DFT results

r2SCAN+rVV10 run on MgFe(CO3)2 [R-3], (10-14) surface finished: χ (semilocal DFT) = 3.26 eV, ionisation energy I at the semilocal level = 4.45 eV
r2SCAN meta-GGA run on BaLu2O4 [Pnma], (001) surface (remark: about 1.8 eV less on a face of like energy) finished: χ (semilocal DFT) = 1.29 eV, ionisation energy I at the semilocal level = 4.83 eV
r2SCAN+rVV10 run on ordered Ba0.75Sr0.25TiO3(310) slab [I4mm] (remark: a learned potential puts a cut that couldn't be used 0.13 J/m² lower) finished: χ (semilocal DFT) = 3.59 eV, ionisation energy I at the semilocal level = 5.83 eV
r2SCAN+rVV10 run on zinc-blende MgSe(110) slab finished: χ (semilocal DFT) = 3.27 eV, ionisation energy I at the semilocal level = 6.58 eV